{"formula": "Y4Mo4O11", "sg": "Pbam, #55", "xc": "r2SCAN+rVV10", "net magnetic moment μ [μB/atom]": 0.00}
{"formula": "Ag3BiSe4", "sg": "I-42m, #121", "case": "(102) facet", "xc": "r2SCAN+rVV10", "surface energy [J/m²]": 0.37}
{"formula": "AgInAl4Se8", "sg": "F-43m, #216", "xc": "r²SCAN", "bulk modulus K [GPa]": 70}
{"formula": "Zr5CrSb2", "sg": "I4/mcm, #140", "case": "(100) facet", "xc": "r²SCAN", "adsorption energy of the undissociated NH3 molecule with the r²SCAN meta-GGA [eV]": -1.01}
{"formula": "Cu3BeS4", "sg": "I-42m", "case": "(110) surface", "xc": "r²SCAN", "remark": "on the CuBeS2 side of (110), with the saddle 0.32 eV below the gas", "ΔE‡_diss from H2O(g) (r²SCAN) [eV]": 0.00}
{"formula": "Er2Si2O7", "sg": "P21/c, #14", "xc": "r²SCAN", "bulk modulus K [GPa]": 152}
{"formula": "TmCuGa3", "sg": "I4mm, #107", "case": "(112) facet", "xc": "RPBE", "remark": "on the Ga side of (112), next to Cu, Ga and Tm", "E_ads(dissociated N2, adjacent fragments, RPBE) [eV]": 0.21}
{"formula": "Co4Ga3Ge", "sg": "P4/mmm, #123", "case": "(110) facet", "xc": "r²SCAN", "workfunction [eV]": 4.76}
{"formula": "CoMoC2O4N2H8", "sg": "P21/c, #14", "xc": "r2SCAN+rVV10", "crystal density [g cm⁻³]": 2.82, "energy above the convex hull of competing phases [meV atom⁻¹]": 78, "cohesive energy [eV/atom]": 4.46}
{"formula": "Rb2CaP2O6", "sg": "R-3m, #166", "xc": "HSE", "net magnetic moment μ [μB/atom]": 0.00}
{"formula": "Hg2BeTe3", "sg": "Cmc21", "xc": "HSE", "HSE06 hole complexity factor": 1.0, "smallest principal hole effective mass (HSE06) [m_e]": 0.22, "maximum effective mass of holes over all directions with the HSE06 hybrid functional [m_e]": 0.89, "smallest HSE06 direct gap between the top two valence bands near the band edge [eV]": 0.08, "assured hole complexity factor calculated with the HSE06 hybrid functional": 1.0, "assured hole density-of-states effective mass (HSE06) [m_e]": 0.33}
{"formula": "Ra4Ti3O10", "sg": "Fmm2, #42", "xc": "r²SCAN", "net magnetic moment μ [μB/atom]": 0.00}
{"formula": "PrMnGe", "sg": "P4/nmm, #129", "xc": "r²SCAN", "enthalpy of formation [eV/atom]": -0.68}
{"formula": "Hf4GaN2", "sg": "P63/mmc, #194", "xc": "r²SCAN", "modulus of rigidity [GPa]": 111, "modulus of elasticity [GPa]": 276}
{"formula": "BiTiNbO6", "sg": "Pna21", "xc": "r2SCAN+rVV10", "crystal density [g cm⁻³]": 6.75, "energy above the convex hull of competing phases [meV atom⁻¹]": 5, "cohesive energy [eV/atom]": 6.17}
{"formula": "Tm4N3Se", "sg": "R-3m, #166", "xc": "HSE", "remark": "4f levels left out", "calculated bandgap energy [eV]": 0.00}